Simulation summary

At the HSE06 level, MgSe [P42/mnm] shows a theoretical min. direct gap of 3.64 eV and a theoretical energy gap including spin-orbit interaction of 3.60 eV. In experiments on MgSe (zinc blende, F-43m), the band gap is 4.05 eV (300 K). In experiments on MgSe (zincblende, F-43m), the band gap is 4.0 eV.
According to HSE06, ordered RaSe0.5S0.5 [R-3m] has a theoretical min. direct gap of 3.18 eV, a theoretical energy gap including spin-orbit interaction of 2.94 eV and a theoretical smallest same-k valence-to-conduction gap with SOC of 2.94 eV.
At the r2SCAN level, Li3Ca2NbO6 [C2/m] shows a theoretical min. direct gap of 4.49 eV.
According to HSE06, C4H3N5O3 [P21/c] has a theoretical min. direct gap of 2.52 eV and a theoretical energy gap including spin-orbit interaction of 2.40 eV.
At the HSE06 level, MgIn2Se2S2 [R-3m] shows a theoretical min. direct gap of 2.13 eV and a theoretical energy gap including spin-orbit interaction of 2.09 eV.
According to HSE06, C2H5ClCuO4 [P21/c] has a theoretical min. direct gap of 3.94 eV.
According to HSE06, Ni3O2(BO3) [Pbam] has a theoretical min. direct gap of 1.20 eV.
At the HSE06 level, NaRh2O4 [Pnma] shows a theoretical min. direct gap of 0.17 eV.